## As1 Ca1 N1 Sr1 (space group Cmcm)
SevenNet-l3i5 (machine-learned potential) results
remark: without LO-TO splitting
maximum zone-center phonon frequency (no LO-TO splitting): 392 cm⁻¹